Computed values

YAG (YAG) (Ia3̄d), interstitial P / r2SCAN meta-GGA (remark: the guest may have taken a host atom's site) / d_min(P–Al), q = -3: 2.19 Å